First-principles data

Crystal; Symmetry; Method; Remark; Electron effective mass [electron masses]
Ac4SeS3Cl4; P-43m; EV93; -; 0.77
SnBaS2; Pm, monoclinic; r²SCAN; -; 0.35
BiRuTa; F-43m, cubic; LAK; -; 0.16
AlAsO4; Cmmm, orthorhombic; HSE06; -; 0.33
BaSrBiF; P4/nmm; PBEsol+D3; -; 0.51
Li2CsSeCl; I4mm, tetragonal; LAK; -; 0.43
Ga4Ba3O9; R-3m, rhombohedral; r2SCAN+rVV10; -; 0.26
AlAgCOCl4; P-1, triclinic; LDA; doubtful; 5.31
InGaAl2Sb4; Cm; r²SCAN; -; 0.06
GaHg2CuS4; I-42m, tetragonal; r²SCAN; doubtful: the gap is so narrow that the bands may be inverted; 0.05
CsAuBr6; R-3; PBEsol+D3(BJ); doubtful; 1.65
K2BeGeCl6; R3; r²SCAN; -; 1.09